First-principles data

According to MACE-MPA-0 (machine-learned potential), In$_{3}$Ni$_{3}$Sn$_{2}$ (space group Pmm2, No. 25) has a lowest optical-branch frequency at the BZ center (negative for an imaginary mode) of -72.38 1/cm.
According to PET-OMAD-S (machine-learned potential), cuprite (cuprous oxide) has an arithmetic mean of the Voigt and Reuss shear moduli of 3.92 GPa, a Hill-averaged Young's modulus of 11.63 GPa, a single-crystal elastic constant C11 of 124.9 GPa, a single-crystal elastic constant C12 of 124.3 GPa and a single-crystal elastic constant C44 of 11.72 GPa. When it is measured, the shear modulus is 10.35 GPa (cuprite), the Young's modulus is 30.12 GPa (cuprite, 293 K), the C11 is 116.5 GPa (pulse-echo), the C12 is 105 GPa and the C44 is 12.1 GPa (pulse-echo).
At the HSE level, Cu$_{2}$O$_{4}$Sn (space group I-42m, No. 121) shows a computed VBM–CBM gap of 0.0 eV.
At the PBE+D3(BJ) level, C$_{3}$Sn (space group Pmm2, No. 25) shows a crystal density of 5.070 g cm⁻³, a mean NN distance of 1.589 angstrom, a unit-cell parameter a of 2.898 angstrom, a length of lattice vector b of 6.352 angstrom, a lattice parameter c of 5.507 angstrom and a mean distance between the tin site and the 3 closest atoms of 2.028 angstrom.
At the GGA-PBE level, AsB$_{3}$NP (space group P3m1, No. 156) shows a cell volume per atom of 11 A^3/atom.
According to GGA-PBE, AgAl$_{2}$Cu$_{3}$Ti$_{2}$ (space group Pm, No. 6) has a formation energy per atom of -0.1 eV atom⁻¹.
According to PBE0, O$_{6}$Pb$_{2}$SnTi (space group P4/mmm, No. 123) has a computed VBM–CBM gap of 3.7 eV.
At the PET-OMat-S+D3(BJ) (machine-learned potential) level, wurtzite GaP (space group P63mc) shows a lowest optical-branch frequency at the BZ center (negative for an imaginary mode) of 65.81 1/cm.
According to GGA-PBE, AlMgO$_{4}$Sc (space group R3m, No. 160) ((0001) in-plane biaxial strain of +0.5%) has a unit-cell parameter a of 3.285 angstrom, a lattice parameter c of 24.96 angstrom, a crystal density of 3.421 g cm⁻³, a mean NN distance of 1.946 angstrom, a minimum first-shell distance around Al of 1.861 angstrom and a largest Al–ligand distance in the first coordination shell of 1.897 angstrom.
According to LDA, GePd$_{2}$Si (space group Pmn2$_{1}$, No. 31) ((001) in-plane biaxial strain of +1.5%) has a cell volume per atom of 15 A^3/atom.
At the MACE-MPA-0+D3(BJ) (machine-learned potential) level, zirconium diselenide (space group P-3m1, No. 164) (uniaxial [1-100] strain of +2%) shows a cell volume per atom of 25 A^3/atom.
At the MACE-MPA-0 (machine-learned potential) level, Fe$_{2}$IrNi (space group P3m1, No. 156) shows a bulk elastic modulus of 189 GPa.